Simulation summary

[r2SCAN] a-InGaZnO (In:Ga:Zn = 3:1:1), metal atom (of those within 4 Å) whose 1s level changes most at an O vacancy (charge +2) (remark: such values missed their lab check, which had only other elements; a learned potential made the glass; some sites aren't minima in HSE06; some sites include a lasting rearrangement of the glass): size of the quadrupole coupling C_Q of ¹¹⁵In (mean over 23 sites where that is In) = 292 MHz, size of the quadrupole coupling C_Q of ¹¹⁵In (lowest of 23 sites where that is In) = 117 MHz, size of the quadrupole coupling C_Q of ¹¹⁵In (highest of 23 sites where that is In) = 645 MHz, scatter (1σ) of the size of the quadrupole coupling C_Q of ¹¹⁵In (over 23 sites where that is In) = 119 MHz, size of the quadrupole coupling C_Q of ¹¹⁵In (mean over the 8 sites where it's bonded to 4 O) = 349 MHz, size of the quadrupole coupling C_Q of ¹¹⁵In (mean over the 14 sites where it's bonded to 5 O) = 269 MHz
[r2SCAN] amorphous ternary oxide containing indium and gallium in a mole ratio of 1 to 1, nearest metal to an H on metal at an O vacancy holding two H (charge 0) (remark: such values missed their lab check, which had only other elements; a learned potential made the glass; some sites include a lasting rearrangement of the glass): size of the quadrupole coupling C_Q of ¹¹⁵In (mean over 7 sites where that is In) = 266 MHz, size of the quadrupole coupling C_Q of ¹¹⁵In (lowest of 7 sites where that is In) = 173 MHz, size of the quadrupole coupling C_Q of ¹¹⁵In (highest of 7 sites where that is In) = 442 MHz, scatter (1σ) of the size of the quadrupole coupling C_Q of ¹¹⁵In (over 7 sites where that is In) = 97 MHz
[HSE06 on r2SCAN geometries] a-InGaZnO (In:Ga:Zn = 1:1:4), metal atom (of those within 4 Å) whose 1s level changes most at interstitial H (charge +1) (remark: such values missed their lab check, which had only other elements; a learned potential made the glass; most sites include a lasting rearrangement of the glass): size of the quadrupole coupling C_Q of ¹¹⁵In (mean over 5 sites where that is In) = 287 MHz, size of the quadrupole coupling C_Q of ¹¹⁵In (lowest of 5 sites where that is In) = 228 MHz, size of the quadrupole coupling C_Q of ¹¹⁵In (highest of 5 sites where that is In) = 379 MHz, scatter (1σ) of the size of the quadrupole coupling C_Q of ¹¹⁵In (over 5 sites where that is In) = 58 MHz